rev-vdW-DF2 predicts that an ordered monolayer of the carboxylic acid C19H38O2 (R-COOH → RCOO* + ½ H2, R = octadecyl) on clean Co(0001) single-crystal surface (5.44 molecules per nm², 2 per cell) (remark: this kind of calculation missed its lab check) has a monolayer thickness d between the uppermost atoms of the uncoated substrate and of the molecules, neglecting H of 23.7 Å.
HSE06-D3(BJ)//r2SCAN+rVV10 with a ωB97M-V cluster correction gives the etch step (*O)3Si(OH) + HF(g) + H2O(g) → (*O)3SiF + H2O(g) + H2O(g) (HF replacing OH, with H2O as the proton's relay) on amorphous SiO2 surface with 1.4 free OH/nm² (at the Si that starts bonded to O at 1.62, O at 1.63, O at 1.65 and O at 1.66 Å, whose 1.62 Å bond breaks, 1.45 nm² cell) (remark: not checked against measurements; one patch of a glass that a learned potential made; one site of one small amorphous model; the surface is metastable, as it has a lower form) an E(slab with both reactants co-adsorbed) − E(slab) − ΣE(isolated molecules) of -1.19 eV, a ΣE(isolated products) − ΣE(isolated reactants) of -0.37 eV, a ΔE (separated reactants → adsorbed products) of -1.06 eV and an energy required to desorb both gaseous products of 0.68 eV.
GGA-PBEsol predicts that the band of the Ru-C stretch of CH bonded to two C and Ru (mixed with the skeletal bend at CH bonded to two C and Ru; the higher in wavenumber of 2 such; one mode per cell) at the reacting site after the step aniline → NHPh* + H* (aniline dissociates at a bond to H) on uncovered (0001) face of ruthenium (1.0 nm² cell) (remark: not checked against measurements; the product may have lower forms) has an infrared intensity I⊥ (per cell, field perpendicular to the surface plane) of 0.1 km/mol.
PBE0-D3(BJ) on r2SCAN+rVV10 geometries gives the reaction Si-O + H2S → Si-SH + H-O of one molecule with one Si-O bond in amorphous SiO2 with one OH group to six Si (modelled as Si36O75H6) (at one 1.61 Å bond picked as typical, with the attacked Si bonded to 4 O, and the leaving O to 2 Si at an angle of 156° to the bond) (remark: not checked against measurements; the glass is a bond-switching model) an initial-state energy (molecule next to the bond) referenced to the free gas and the bare glass of -0.20 eV.
r²SCAN gives a Ga dangling bond (backed by three N) with added OH near the interface of Si3N4 on the polar faces of Al0.25Ga0.75N (0.6 Å into the Al0.25Ga0.75N from interface 1, the metal face, (0001), of Al0.25Ga0.75N against Si3N4) (remark: one site in one model; the site was built around H, so may be tight; a lower structure may be missing; the passivant also bonds to other atoms; its depth differs with its charge; not checked against measurements) a reaction energy for passivation exchanging atoms with gas-phase O2 and H2, Fermi level at mid-gap of Al0.25Ga0.75N, exothermic negative of -4.32 eV and a ΔE_pass for H2O → 1/2 H2 passivation (exothermic < 0), EF at midgap of Al0.25Ga0.75N of -1.83 eV.
r2SCAN+rVV10 gives the VN/Ga0.67Sc0.33N/VN stack in short circuit ((0001)-oriented wurtzite film, V-terminated (111) electrodes) (8 cation planes thick, ordered alloy with zigzag chains of the rarer cation, rock-salt VN strained to fit the film, single domain, at the interface that the polarization points away from) (remark: not checked against measurements; an interface reacted) a N_contacts/A for Sc(film)–V(electrode) of 10.6 per nm², a minimum d(Sc–V) across the interface (film Sc, electrode V) of 2.86 Å and a mean contact distance between the film's scandium and the electrode's vanadium atoms of 2.92 Å.
DD-PBE0 on HSE06 geometries gives F at an interstitial site adjacent to Mn substituting for Ga in wurtzite GaN (charge +1, spin 1, about Cs symmetry, nucleus: Ga with 4 N at 1.93 to 2.01 Å, 3.24 Å from the atom with the most spin, mean of 2 alike) (remark: may be spin-contaminated; the isotropic part lacks core polarization) a gallium-69 contact hyperfine constant of 27.6 MHz and an anisotropic part (A∥ − a_iso)/2 of the ⁶⁹Ga hyperfine interaction of 1.92 MHz.
r2SCAN ΔSCF on r2SCAN+rVV10 geometries predicts that a surface Cu atom (bonded to O; 1.1 Å below the adsorbate-free surface's top heavy atom; one of 4 alike) beside reacted SiHMe3 (split into C3H9Si (on O) and OH (with O from the slab, with no bond to the surface)) on clean Cu2O(111) (coverage 0.81 per nm²) (remark: its lab check passed, but had no case like this; another termination may be more stable; the surface is metastable, as it has a lower form; includes a rearrangement of the slab; other products may be lower; less sure for a transition metal in a compound) has a Cu 2p3/2 core-level shift with respect to the substrate line of 0.19 eV, an initial-state Cu 2p3/2 chemical shift referenced to the substrate signal of 0.10 eV and a final-state (screening) contribution to the Cu 2p3/2 binding energy shift from the substrate line of 0.09 eV.
r2SCAN+rVV10 gives the etch step CH2F2(g) → CH2F (on 1 N) + F (on 1 Si), with the surface's N-Si parted (CH2F2 breaking its C-F bond) on uncovered (10-10) surface of beta-phase Si3N4 (1.32 nm² cell) (remark: not checked against measurements) an activation energy Ea referenced to the path's starting point of 0.02 eV, a saddle-point energy relative to the separated-reactant asymptote of -0.96 eV and a reverse barrier of 3.97 eV.
r2SCAN+rVV10 gives a bilayer of GaSe-type Ga2SSe (Se-Ga-Ga-S from the bottom) on GaS in AbbA AccA stacking (sites lettered from the bottom, anions in capitals, strained to a common lattice) (remark: not checked against measurements) an E_rel vs. AbbA BaaB stacking of 61.82 meV per unit cell, a vertical distance between the nearest atomic planes of adjacent layers of 3.881 Å and a ΔV (top vacuum − bottom vacuum) of -231.4 mV.
LC-ωPBE-D3(BJ)/SMD//B3LYP-D4 gives Ti–O bond cleavage in Ti(OH)3-OTi(OH)3 (a cluster model of TiO2) by OH⁻ in aqueous solution (1 further explicit water, etchant at 1 mol/L, hydrolysis) (remark: this method missed its lab check; includes the metal's uptake of water; the metal may hold too few waters; with so few waters the separated reactants lie too high, so the etchant seems too reactive; forms with a further bridge, which can be much lower, were left out) a G_rel of the reactant complex (RC) at 25 °C, with the infinitely separated reactants set to zero of -62.6 kJ mol⁻¹, a free energy barrier to Ti–O bond breaking measured from the isolated reactants at 25 °C of -32.5 kJ mol⁻¹ and a Gibbs energy ΔG of the post-reactive complex relative to the reactants at infinite separation (25 °C) of -43.4 kJ mol⁻¹.
r2SCAN on r2SCAN+rVV10 geometries predicts that a Cl atom (bonded to Si; accepting an H bond from O) of intact adsorbed SiMe2Cl2 on hydroxylated monoclinic HfO2(-111), with 2.3 terminal OH and 2.3 bridging OH per nm² (coverage 0.76 per nm²) (remark: partly dissociated, with a bond stretched by over 18%; at best metastable, as a reacted form is lower) has a ground-state Bader charge of Cl of -0.78 e, a Bader atomic charge q(Cl) in the core-hole final state, hole charge counted of 0.01 e and a Bader electrons gained by the adsorbate upon core-hole creation (overestimates the charge transfer) of 0.12.
ωB97X-D3(BJ) gives the reaction of BClI2 with HI to form BI3 and HCl in the gas phase a molar reaction entropy ΔrS at T = 298 K and p = 1 bar of -10.8 J/(mol K) and a ΔZPVE from reactants to products of 1.3 kJ mol⁻¹.
transition-state theory on r2SCAN+rVV10 gives a single Co adatom on the Al(111) surface whose outermost layer is one-quarter Cu (remark: not checked against measurements; a lower site may have been missed; the adatom is metastable, as it's lower once it enters or rearranges the surface; functionals disagree on its spin; the added element's arrangement is assumed; the prefactor is assumed, and may be tenfold off; only a scale, as the barrier is under 3 kT) a kex per path, adatom ↔ surface atom (T = 100 °C) of 6.3e+11 s⁻¹, a kex per path, adatom ↔ surface atom (T = 250 °C) of 1.8e+12 s⁻¹ and a kex per path, adatom ↔ surface atom (T = 400 °C) of 3.5e+12 s⁻¹.
transition-state theory on rev-vdW-DF2//r2SCAN+rVV10 predicts that the reaction Si-H* + Mg(EtCp)2 → Si-Mg(EtCp)* + EtCpH (ligand exchange on a hydrogen-ended surface) on Si(100)-(2×1) with a monolayer of hydrogen (one H on every dimerized Si) (1.18 nm² cell) (remark: not checked against measurements) has a log_10 k(100 °C) for barrier crossing by the adsorbed reactant (k in s⁻¹) of -2.7, a log_10 k(200 °C) for barrier crossing by the adsorbed reactant (k in s⁻¹) of 0.6, a log_10 k(300 °C) for barrier crossing by the adsorbed reactant (k in s⁻¹) of 2.7 and a log_10 k(400 °C) for barrier crossing by the adsorbed reactant (k in s⁻¹) of 4.2.
r²SCAN gives an In atom (bonded to 5 O and 1 H; to 6 O without the defect; 2.36 Å from the defect) (the lower in coupling of 2 such) at an O vacancy holding two H (charge +2; as one H on metal and a hydroxyl; the missing O was bonded to 2 In and 2 Ga; nearest metals Ga at 1.8 Å, In at 2.4 Å, Ga at 2.4 Å, In at 2.4 Å and Ga at 3.4 Å) in amorphous indium gallium oxide with an atomic In:Ga ratio of 3:1 (remark: such values missed their lab check, which had only other elements; a learned potential made the glass) a ¹¹⁵In quadrupolar coupling constant C_Q of -276 MHz and a η (EFG) of 0.55.
optB88-vdW//rev-vdW-DF2 gives the reaction Si2Cl6* → 2 SiCl3* on Si-terminated NbSi2(10-12) precovered with 3.9 Si per nm² (1.53 nm² cell) (remark: the same calculation in rev-vdW-DF2 missed its lab check on clean surfaces' barriers; the search may have missed a lower arrangement of the layer; DFT didn't follow the whole path) a transition-state energy relative to the adsorbed reactant of 0.41 eV and a transition-state level on the energy profile, with the gas-phase reactant as zero of -0.34 eV.
optB88-vdW//rev-vdW-DF2 gives the reaction Ir(MeCp)(chd)* → Ir(MeCp)* + chd* on Ir(111) precovered with 5.6 CO per nm² (1.61 nm² cell, chd: 1,3-cyclohexadiene) (remark: the same calculation in rev-vdW-DF2 missed its lab check on clean surfaces' barriers; the clean surface's value is doubtful; DFT didn't follow the whole path; it binds differently on the clean surface) a ΔΔE_TS (covered − clean, each vs. gas phase) of -0.60 eV.
rev-vdW-DF2 gives SiH4* → SiH3* + H* on NiSi2(111), Si-terminated, 5.2 CH2CHCH2 nm⁻² precoverage (1.15 nm² cell) (remark: this method missed its lab check on clean surfaces' barriers; the layer has a lower arrangement that the search missed; the surface itself rearranges; the search may have missed a lower arrangement of the layer; it binds differently on the clean surface) a ΔΔE_TS (covered − clean, each vs. gas phase) of 0.56 eV.
HSE predicts that a Ge vacancy adjacent to C substituting for Si in zincblende Si0.5Ge0.5 (an ordered alloy, net spin 1 μB at charge -1 and 0 μB at charge -2) (remark: the same atoms are lower as another defect; such energies were too low in their lab check) has a vertical luminescence energy for conduction-band electron capture, initial defect charge -1 of 0.10 eV, a vertical excitation energy from the defect level to the CBM, initial charge state -2 of 0.41 eV, an Eem for hole capture at q = -2 (vertical, if radiative) of 0.68 eV and a vertical absorption energy for exciting a valence band electron to the defect at charge -1 of 0.99 eV.
PBEsol on HSE06 geometries predicts that Hf on Y's site next to a vacancy of O in cubic Y2O3 (Ia-3) (charge 0, spin 1/2, on the Y site with 6 O at a mean 2.28 Å, about C1 symmetry, nucleus: Hf with 5 O at 2.06 to 2.23 Å, part of the defect, 4.1 Å from the atom with the most spin) has a net unpaired spin inside the atomic Voronoi polyhedron of 0.051 electrons.
r2SCAN-D4/SMD//B3LYP-D4 gives the aqueous cleavage of the Sn-O bond of Sn(OH)3-OSn(OH)3 (a cluster model of SnO2) by acid hydrolysis with H3O⁺ (4 further explicit waters, etchant at 1 mol/L, hydrolysis) (remark: this method missed its lab check; the metal has fewer neighbors than in many solids, so may react far more easily than its film; the metal may hold too few waters; ωB97M-V's barriers on metals are below measured ones; forms with a further bridge, which can be much lower, were left out) a Gibbs energy of activation at 25 °C taken as the largest increase from the reactants or any preceding minimum of 40.4 kJ mol⁻¹ and a log10(k_Eyring/s⁻¹) per bond at 25 °C with 1 mol/L etchant of 5.7.
DD-r2SCAN gives an As vacancy adjacent to N substituting for As in ZB GaAs (net spin 0 μB at charge +3 and 1 μB at charge +2) (remark: one charge is never the lowest (negative U); other motions may carry the capture; such barriers missed their lab check, and real ones can be far lower) an electron capture barrier from Marcus theory (initial charge state +3) of 0.34 eV.
binary-encounter-Bethe (BEB) theory on G0W0 levels//ωB97X-D3(BJ) predicts that gaseous Nb(OMe) (name: methoxoniobium) (remark: not checked against measurements) has an electron-impact ionization rate constant (Maxwellian EEDF, Te = 2 eV) of 2e-15 m³/s, an electron-impact ionization rate constant (Maxwellian EEDF, Te = 3 eV) of 8.7e-15 m³/s, an electron-impact ionization rate constant (Maxwellian EEDF, Te = 5 eV) of 3.4e-14 m³/s and an electron-impact ionization rate constant (Maxwellian EEDF, Te = 10 eV) of 1.2e-13 m³/s.
LAK on r2SCAN geometries gives an O atom (neighbours In at 2.16 Å (which has 5 O), In at 2.30 Å (6 O), In at 2.30 Å (4 O), In at 2.40 Å (5 O), In at 2.48 Å (5 O); 2.68 Å from the defect) at an O vacancy holding one H (charge 0; as H on metal; the missing O was bonded to 2 In and 1 Ga; nearest metals Ga at 2.1 Å, In at 2.4 Å, In at 2.8 Å, In at 3.2 Å and In at 3.5 Å) in amorphous In-Ga-Zn-O (In:Ga:Zn = 10:1:1) (remark: a learned potential made the glass; it may ionize in a larger cell; this form is never the stable one in HSE06) a s contribution to the local spin moment in the PAW sphere of 0.006 electrons and a p-projected spin density integrated over the atomic PAW sphere of 0.046 electrons.
HSE gives Al substituting for Ge in quartz-type GeO2 (charge +1, spin 1, about C2 symmetry, nucleus: Al with 4 O at 1.68 to 1.84 Å, part of the defect, 1.84 Å from the atom with the most spin) (remark: the isotropic part lacks core polarization) an isotropic hyperfine parameter a for ²⁷Al of -24.8 MHz and a ²⁷Al dipolar hyperfine coupling b (A∥ = a_iso + 2b) of -0.81 MHz.
r²SCAN predicts that H at the coincidence interface of Ru(0001) with O-terminated α-quartz SiO2(0001) (one solute atom per 0.82 nm², matched at 13:4 surface cells, rotated by 13.9°, SiO2 strained by -0.9% and -0.9%) (remark: not checked against measurements; an idealized interface, with no sites tried inside the SiO2; includes a shift of the silica, which depends on the coverage) has a minimum segregation energy over all sites, relative to an interstitial site in bulk Ru (negative if bound) of -1.33 eV.
PBEsol on HSE06 geometries gives interstitial H (charge +1; 2.1 Å into the 4H-SiC from the interface; nearest its centre are H at 0.0 Å, C at 1.1 Å and Si at 1.7 Å) in a stack of SiO2-covered 4H-SiC(1-100) (remark: atoms' shifts narrowly missed their lab check; one small model of the interface) a defect-induced initial-state C 1s core-level shift for one atom 1.1 Å from the defect center of 0.95 eV, a defect-induced initial-state Si 2p core-level shift for one atom 1.7 Å from the defect center of 1.76 eV, a defect-induced initial-state Si 2p core-level shift for one atom 2.2 Å from the defect center of 0.41 eV, a defect-induced initial-state C 1s binding-energy shift for one atom 2.5 Å from the defect center (lower-valued of 2 site types at that distance) of 0.95 eV, a defect-induced ΔEB(C 1s) (initial state, one atom 2.5 Å from the defect center, higher of 2 distinct values there) of 1.07 eV and a mean defect-induced chemical shift of the silicon 2p binding energy (initial state, 2 atoms at 2.5 Å from the defect centre) of 0.38 eV.
LAK on r2SCAN geometries gives an O atom (bonded to 4 In; 3.95 Å from the defect) at interstitial H (charge -1; as a hydroxyl; nearest metals Ga at 2.5 Å, In at 2.6 Å, In at 2.6 Å, Ga at 2.6 Å and In at 3.1 Å) in amorphous In-Ga-Zn oxide (In:Ga:Zn = 3:1:1) (remark: such values missed their lab check; a learned potential made the glass; metals trap two of the electrons, and in HSE06 such forms are almost never as stable as charge +1) an electric quadrupole coupling constant C_Q of the O-17 nucleus of 2.57 MHz.
rev-vdW-DF2 gives the reaction Ru(acac)3* → Ru(CH3C(O)CC(CH3)O)(acac)2* + H* on Al-terminated RuAl(100) precovered with 1.9 CH3CH(CH2)CH3 per nm² (1.61 nm² cell, acac: acetylacetonate) a d(C–H) at the transition state for the bond being cleaved of 1.69 Å, an absolute value of the transition-state imaginary frequency, frozen slab of 1294 cm⁻¹, a net charge on the adsorbate at the saddle point (Bader partitioning) of -3.04 e and a ZPE correction to the forward barrier of -0.21 eV.
r2SCAN+rVV10//rev-vdW-DF2 gives oxygen adatom on C6H6-precovered molybdenum (321) (1.2 × 10¹⁴ C6H6 per cm²) (1.67 nm² cell) (remark: the same calculation in rev-vdW-DF2 missed its lab check on clean surfaces; the clean surface's cell may differ in width) an adsorption energy relative to that on the clean surface (positive = destabilized) of -0.13 eV.
RPBE on rescaled r2SCAN geometries gives a freestanding (111) thin film (t = 1.24 nm) of TiSi2 (Fddd) (with a the shortest axis and c the longest, 20 atomic layers, both faces Si-terminated and cut 0.28 Å above the next Si layer, with 4.4 N atoms/nm² adsorbed in an ordered layer on the top face) (remark: this method missed its lab check on elements' work functions) an average work function of the top and bottom surfaces of 4.75 eV.